Simulation summary

r²SCAN gives a dilute Sr impurity in Hf8C4N (space group R-3m, rhombohedral) a heat of solution of Sr on Hf's site of 3.09 eV, a heat of solution of Sr on Hf's site at saturation of 3.09 eV and a change of volume by one atom of Sr on Hf's site of 10.2 Å³.